Q: What does ωB97M-V//ωB97X-D3(BJ) give for gaseous Sc(NMe2)2(OH) (name: bis(dimethylamido)(hydroxo)scandium)?
A: The contribution of scandium 4s atomic orbitals to the molecular orbital holding the excess electron in the relaxed anion is 37 %, the contribution of scandium 3d atomic orbitals to the molecular orbital holding the excess electron in the relaxed anion is 28 %, the fraction of the relaxed anion's excess-electron orbital outside the occupied free-atom shells is 30 % and the √⟨r²⟩ of the excess-electron orbital at the anion's equilibrium structure is 2.7 angstrom.